CCSD(T)//PBE0-D3(BJ) run on the gas-phase reaction NHI2 → NI2 + H (remark: not checked against measurements) finished: bond dissociation enthalpy at 298 K = 358.6 kJ/mol
r2SCAN+rVV10 run on pristine AlN(10-10), surface N atom (bonded to H and 3 Al; level with the adsorbate-free surface's top heavy atom) beside reacted HCl (split into Cl (on Al) and H (on N)), adsorbate coverage of 1.08 per nm² (remark: other products may be lower) finished: r(N-H) = 1.02 angstrom, minimum N–Al bond length = 1.88 angstrom, d_max(N–Al) = 1.91 angstrom
optB88-vdW//rev-vdW-DF2 run on surface dissociation step CH2OH* + * → HCHO* + H* on Al/Ir-terminated IrAl(110) (remark: the same calculation in rev-vdW-DF2 missed its lab check) finished: transition-state energy relative to the adsorbed reactant = 0.49 eV
ωB97M-V//r2SCAN+rVV10 run on amorphous HfO2 with 6.7 OH per nm², reaction C4H9S* + H* → BuSH at a full inhibitor layer of butanethiol (bound by BuSH + OH* → C4H9S* + H2O; 3.3 per nm²), 1.19 nm² cell (remark: r2SCAN+rVV10 missed its lab check on layers' densities and losses; one patch of a glass that a learned potential made) finished: activation energy (E_act) = 1.11 eV, ΔE_rxn to the adsorbed products = 1.05 eV, energy of reaction to the separated products = 2.51 eV, reaction energy for desorption of the gaseous product = 1.46 eV